crystal, symmetry, case, theory, remark, result
(1 0 0) IrAl surface, Pm-3m, "Ir site 1.29 Å under the highest surface atom, stepped slab, 17.9 Å thick, 4.23 × 4.23 Å² cell", r2SCAN meta-GGA, -, Bader charge -2.09 e; shortest Ir-Al distance 2.477 Å
HfRuGe, P-62m, r2SCAN lattice parameters and atomic positions, r²SCAN with spin–orbit coupling, -, mean Fermi velocity 5.38 ×10⁵ m/s
YCu2Si2, I4/mmm, -, GGA-PBEsol, not checked against measurements, Fermi surface area summed over both spins 19.8 Å⁻²; mean Fermi velocity 8.15 ×10⁵ m/s; density of states at the Fermi level 0.243 states/(eV atom)
gaseous AlH3(PMe3), -, name: trihydrido(trimethylphosphine)aluminium, B2GP-PLYP-D3(BJ)//ωB97X-D3(BJ), not checked against measurements; the ion is at best metastable, anion vertical detachment energy (the anion is in loosely held pieces) 1.16 eV
bare W(110), -, "MoCl5 adsorbed on a full inhibitor layer of diethyl sulfide (bound by Et2S → C2H5S* + C2H5*; 2.7 per nm²), less one molecule per cell,, 1.48 nm² cell", r²SCAN+rVV10, "not checked against measurements; the inhibitors move aside, over an unknown barrier", molecular adsorption energy (negative if bound) -6.03 eV
"hydroxylated monoclinic ZrO2(-111), with 4.5 bridging OH per nm²", -, "C atom (in C6H13S; bonded to 2 H and 2 C; one of 4 alike) of reacted HexSH (split into C6H13S (on Zr) and H (on O)), coverage 0.75 per nm²", r²SCAN ΔSCF on r²SCAN+rVV10 geometries, "its lab check passed, but had no case like this; other products may be lower", "core-level C 1s binding energy (from the vacuum level of the adsorbate-free surface, calibrated to one measured line) 289.22 eV"
amorphous 10:1:1 indium-gallium-zinc oxide, -, "Zn atom (neighbours O at 1.95, 1.98, 2.00 and 2.08 Å; H at 1.75 Å; nearest metal In at 3.07 Å; 1.75 Å from the defect) at interstitial H (charge 0; as H on metal; nearest metals Zn at 1.7 Å, In at 2.2 Å, In at 2.8 Å, In at 3.0 Å and Ga at 3.2 Å)", r2SCAN meta-GGA, a learned potential made the glass; the structure isn't a minimum in HSE06; this form is never the stable one in HSE06, net s spin on the atom (in its PAW sphere) -0.008 electrons; net p spin on the atom (in its PAW sphere) 0.001 electrons; net d spin on the atom (in its PAW sphere) 0.076 electrons
an isolated pair of neutral Mg and Sr atoms, -, "lowest electronic state found, relative to the separate atoms", scalar-relativistic MP2, "not checked against measurements; less sure, as one determinant describes the pair poorly", interaction energy (2 Å apart) 6.134 eV
GaP, P63mc, "T2-type planar fault (I3) lying on (0001), with a periodicity of 51 Å", r2SCAN meta-GGA, not checked against measurements; a shift away from the gap comes only from the repetition, theoretical band gap narrowing 0.000 eV; valence band edge relative to the perfect crystal's -0.008 eV; conduction band edge relative to the perfect crystal's -0.008 eV
polar orthorhombic (Pca21) ZrO2 with Ba on 3.12% of the cation sites and compensating vacancies on 1.56% of the O sites, -, "(111) film, -1% biaxial strain, Zr31BaO63 SQS cell, homogeneous polarization switching via Pbcm with O crossing the cation planes", DFT-LDA, the same calculation in r2SCAN+rVV10 missed its lab check; real films switch at far lower fields, intrinsic coercive field from the path's steepest slope (forward) 16.7 MV/cm; intrinsic coercive field from the path's steepest slope (backward) 15.5 MV/cm
reaction of Ti(N(CH3)2)(NH)* with H* to form Ti(NH)* and HN(CH3)2* on N/Ti-terminated TiN(100), -, -, harmonic transition-state theory on optB88-vdW//rev-vdW-DF2, "the same calculation in rev-vdW-DF2 missed its lab check on barriers; the saddle is only one stage's, and another may be higher; DFT didn't follow the whole path", "log10 of the forward rate constant in s⁻¹ (200 °C, per site at unit coverages) -4.5; log10 of the forward rate constant in s⁻¹ (300 °C, per site at unit coverages) -1.3; log10 of the forward rate constant in s⁻¹ (400 °C, per site at unit coverages) 0.9; log10 of the backward rate constant in s⁻¹ (300 °C, per site at unit coverages) 8.5"
adsorbate-free (111) surface of CoSi2 with Si/Co/Si as its top three atomic layers, -, "surface Si atom (bonded to 3 Co and 2 Si, and to N of the adsorbate; level with the adsorbate-free surface's top heavy atom) beside reacted trisilylamine (split into H7NSi3 (on Co and Si), H (on Co) and H (on Co and Si)), 0.91 nm⁻² coverage", r²SCAN ΔSCF on r²SCAN+rVV10 geometries, "its lab check passed, but had no case like this; other products may be lower", "core-level Si 2p3/2 binding energy (from the Fermi level, calibrated to one measured line) 99.84 eV; core-level Si 2p3/2 binding-energy shift (relative to the substrate's own line) 0.45 eV; initial-state part of the Si 2p3/2 shift (relative to the substrate's own line) 0.33 eV; final-state (screening) part of the Si 2p3/2 shift (relative to the substrate's own line) 0.12 eV"
amorphous 5:1:6 indium-gallium-zinc oxide, -, "O atom (bonded to 1 In, 1 Ga and 2 Zn; 2.61 Å from the defect) at an O vacancy holding one H (charge -1; as H on metal; the missing O was bonded to 2 In and 2 Zn; nearest metals Zn at 1.9 Å, In at 2.1 Å, In at 2.1 Å, Zn at 2.5 Å and In at 3.2 Å)", r2SCAN meta-GGA, "such values missed their lab check; a learned potential made the glass; it may ionize in a larger cell; metals trap two of the electrons, and in HSE06 such forms are almost never as stable as charge +1", quadrupole coupling C_Q of ¹⁷O 2.10 MHz; field-gradient asymmetry η 0.79
polar orthorhombic (Pca21) Hf0.5Zr0.5O2 with Y on 6.25% of the cation sites and compensating vacancies on 1.56% of the O sites, -, "in-plane lattice fixed to the polar phase's (111) plane at +2% biaxial strain, most stable orientation of this phase, one Hf15Zr15Y2O63 special quasirandom structure", HSE06 on r²SCAN+rVV10 geometries, not checked against measurements, theoretical band gap (counting any defect levels) 4.95 eV
"lanthanum-doped wurtzite AlN, 25% of cation sites, column-ordered along the c direction", -, "σ = 0, Al36La12N48 supercell, monodomain", HSE06 hybrid DFT, the same calculation in r2SCAN+rVV10 missed its lab check, "piezoelectric constant d33 3.6 pm/V; piezoelectric constant d31 -1.9 pm/V; piezoelectric constant d15 -6.9 pm/V; piezoelectric constant d33,f of a clamped film (along c) 2.60 pm/V"
a-Al2O3 slab with 7.2 surface OH per nm², -, "reaction [C3H7O]* + MoO2Cl2 → Cl* + [C3H7O]MoO2Cl at a full inhibitor layer of isopropanol (bound by iPrOH + OH* → C3H7O* + H2O; 3.6 per nm²), 1.11 nm² supercell, gas pressure 10 Pa", transition-state theory on r²SCAN+rVV10, "not checked against measurements; from a constrained structure, not a true saddle; one patch of a glass that a learned potential made; the constraint may raise the top; the slab has a lower form; the true top may be higher; with estimated vibrations", "log10 of the net rate per site in s⁻¹, ignoring competing reactions (250 °C) -1.1; log10 of the net rate per site in s⁻¹, ignoring competing reactions (400 °C) -1.2; log10 of the net rate per site in s⁻¹, ignoring competing reactions (550 °C) -1.2"
β-Si3N4(0001) with 6.0 OH and 6.0 NH per nm², -, "reaction Ru(PhEt)(Et-chd) → RuC8H12(H)* + C8H10* (addition of the surface's N-H to its Et-chd ligand and its Ru, with what it took from the surface in brackets, in which further bonds part too; Ru(PhEt)(Et-chd) = (1-ethyl-1,4-cyclohexadiene)(ethylbenzene)ruthenium), 1.50 nm² cell, gas at 10 Pa", transition-state theory on optB88-vdW//r²SCAN+rVV10, "r2SCAN+rVV10 missed its lab check on sticking probabilities; a by-product's leaving isn't counted; a higher saddle may lie on the way; a lower path may exist; a spin crossing wasn't calculated; other bonds change too; the path runs on past a lower product; the product can fall back, so it assumes a further step that takes 1 s; the slab has a lower form; with estimated vibrations", "log10 of the net rate per site in s⁻¹, ignoring competing reactions (150 °C) -26.2; log10 of the net rate per site in s⁻¹, ignoring competing reactions (250 °C) -24.2; log10 of the net rate per site in s⁻¹, ignoring competing reactions (350 °C) -22.8; log10 of the net rate per site in s⁻¹, ignoring competing reactions (450 °C) -21.8"
cubic In2O3, -, "O interstitial (O(i)), charge -1, spin 1/2, about C1 symmetry, nucleus: O with 4 In at 2.10 to 2.42 Å and 1 O at 2.23 Å, 2.23 Å from the atom with the most spin", DD-PBE0 on HSE06 geometries, this charge is never the stable one, isotropic ¹⁷O hyperfine coupling a -71.2 MHz; axial ¹⁷O hyperfine coupling b (A∥ = a + 2b) -43.5 MHz; quadrupole coupling eQVzz/h of ¹⁷O -3.58 MHz; net spin on the atom (in its Voronoi cell) 0.260 electrons
wurtzite AlN, P63mc, "As atom occupying an Al lattice site (As(Al)), 1×10²⁰ cm⁻³ defects in the -2 charge state, As displaced from the lattice site on relaxation, without phonon–carrier scattering", PBEsol (partly with r²SCAN force constants) + T-matrix and Boltzmann transport, "the same calculation in r2SCAN missed its lab check on dopants that give free carriers; from a small supercell, whose images affect the defect strongly", mean phonon-defect scattering rate from the mass change alone (2 THz) 0.51 ns⁻¹; mean phonon-defect scattering rate from the mass change alone (3 THz) 3.6 ns⁻¹; mean phonon-defect scattering rate from the mass change alone (4 THz) 20 ns⁻¹; mean phonon-defect scattering rate from the mass change alone (6 THz) 150 ns⁻¹; mean phonon-defect scattering rate from the mass change alone (8 THz) 60 ns⁻¹; mean phonon-defect scattering rate from the mass change alone (12 THz) 51 ns⁻¹
FeB-type HfSi, -, "r2SCAN-relaxed structure, b < c < a", LAK, -, "product ρλ of resistivity and mean free path (constant mean free path, along a) 32.8 ×10⁻¹⁶ Ω m²; product ρλ of resistivity and mean free path (constant mean free path, along b) 28.9 ×10⁻¹⁶ Ω m²; product ρλ of resistivity and mean free path (constant mean free path, along c) 35.0 ×10⁻¹⁶ Ω m²; product ρλ of resistivity and mean free path (constant mean free path, from the conductivity's mean over directions) 32.0 ×10⁻¹⁶ Ω m²"
the asymmetric 43.1° grain boundary (3 -15 5)/(13 -9 3) (Σ37) in fcc Cu, -, -, GGA-PBEsol, not checked against measurements, grain boundary energy 1.11 J/m²
amorphous 5:1:3 indium-gallium-zinc oxide, -, "O atom (bonded to 3 In and 1 Zn; 2.74 Å from the defect) at interstitial H (charge +1; as a hydroxyl; nearest metals Zn at 2.4 Å, In at 2.7 Å, Ga at 2.8 Å, In at 2.8 Å and Zn at 3.0 Å)", HSE06 on r²SCAN geometries, such values missed their lab check; a learned potential made the glass, quadrupole coupling C_Q of ¹⁷O -3.04 MHz
twofold-coordinated N with a dangling bond (bonded to two Si) near the Si3N4/Si(111) interface, -, "3.1 Å into the amorphous Si3N4 from interface 2, E_F at the VBM of Si, vs. H2 molecules", HSE06 hybrid DFT, one site in one model; not checked against measurements, formation energy from the H-passivated site (charge 0) 2.30 eV; formation energy from the H-passivated site (charge -1) 1.57 eV
the aqueous equilibrium [In(H2O)6]³⁺ + C3H5O3⁻ ⇌ [In(C3H5O3)(H2O)4]²⁺ + 2 H2O, -, "ligand, in any protonation state: L-lactate", ωB97M-V/SMD//B3LYP-D4 with 12 explicit outer waters plus a DLPNO-CCSD(T) correction found without them, the same calculation in ωB97M-V/SMD missed its lab check; the method's mean absolute error on like measurements is 2.3 log units, log10 of the binding constant at 25 °C 6.6